Simulation summary

WC run on gallium-II (I-43d, no. 220) finished: density of states within about 0.2 eV of the Fermi level = 0.401 states/eV per atom
DFT-LDA run on WTiO4 (Cmmm, no. 65) finished: density of states within about 0.2 eV of the Fermi level = 0.584 states/eV per atom
GGA-PBEsol run on Li2FeO2 (Immm, no. 71) finished: density of states within about 0.2 eV of the Fermi level = 0.399 states/eV per atom, spin polarisation near the Fermi level = -99.80 %, shear modulus (Hill average) = 54.03 GPa, Young's modulus (Hill average) = 137.3 GPa, largest spin moment on one atom = 1.710 μB, Poisson's ratio (Hill average) = 0.271
LAK run on WAsBr (P-6m2, no. 187) finished: density of states within about 0.2 eV of the Fermi level = 0.657 states/eV per atom